DFT results

- BaPd2SnAs (P4/nmm): r2SCAN L* (CIELAB colour) 78, a* value 2, CIELAB b* 35, C* 35
- EuMn2O5 (Pbam): r2SCAN+U L* (CIELAB colour) 56, a* value 0.00, CIELAB b* 0.00, C* 0.00
- La2Au3Al4Si2 (Cmmm): r2SCAN L* (CIELAB colour) 74, a* value 0.00, CIELAB b* 3, C* 3
- TiPd6Sb (P4/mmm): r2SCAN L* (CIELAB colour) 83, a* value 2, CIELAB b* -1, C* 2
- ZrPt5Ga (P4/mmm): r2SCAN L* (CIELAB colour) 82, a* value 0.00, CIELAB b* -3, C* 3
- GdNiO3 (R-3c): r2SCAN+U L* (CIELAB colour) 51, a* value 6, CIELAB b* 17, C* 18
- Ba2LaB18 (P4/mmm): r2SCAN L* (CIELAB colour) 59, a* value -5, CIELAB b* -3, C* 6
- Ca2Ir4GeAs3 (P-4m2): r2SCAN L* (CIELAB colour) 76, a* value 0.00, CIELAB b* 10, C* 10
- Nb2RhZn (P4/mmm): r2SCAN L* (CIELAB colour) 83, a* value 3, CIELAB b* 9, C* 9
- BaMg6Ag2 (P4/mmm): r2SCAN L* (CIELAB colour) 91, a* value 0.00, CIELAB b* -3, C* 3
- PaCoAl (P-62m): r2SCAN L* (CIELAB colour) 80, a* value -1, CIELAB b* -2, C* 2
- Ag2AuGe (F-43m): r2SCAN L* (CIELAB colour) 84, a* value 0.00, CIELAB b* 3, C* 3
- Mg4Cu2In5 (P2/m): r2SCAN L* (CIELAB colour) 93, a* value 1, CIELAB b* 2, C* 2
- LaZn9Ga3 (C2/m): r2SCAN L* (CIELAB colour) 90, a* value 0.00, CIELAB b* 2, C* 2
- NbV2Ru3 (P4/mmm): r2SCAN L* (CIELAB colour) 83, a* value 1, CIELAB b* -2, C* 2
- YAu6Si2 (P4/mmm): r2SCAN L* (CIELAB colour) 77, a* value 4, CIELAB b* 2, C* 4
- V6WRh (Cmmm): r2SCAN L* (CIELAB colour) 82, a* value 1, CIELAB b* 3, C* 3
- Sr5Pd2In (I4/mcm): r2SCAN L* (CIELAB colour) 79, a* value -1, CIELAB b* 3, C* 3
- InGa5 (P4/mmm): r2SCAN L* (CIELAB colour) 97, a* value 0.00, CIELAB b* 0.00, C* 0.00
- Ta5Mo4Ir (P4/mmm): r2SCAN L* (CIELAB colour) 80, a* value 2, CIELAB b* 4, C* 4
- Ta3Nb4Ru (P4/mmm): r2SCAN L* (CIELAB colour) 82, a* value 1, CIELAB b* 7, C* 7
- Y2Pd6Sb3 (P-62m): r2SCAN L* (CIELAB colour) 79, a* value -1, CIELAB b* 6, C* 6
- Li4Pt (I4/m): r2SCAN L* (CIELAB colour) 85, a* value 5, CIELAB b* 13, C* 14
- Zr2VAlN (P4/mmm): r2SCAN L* (CIELAB colour) 76, a* value 4, CIELAB b* -6, C* 7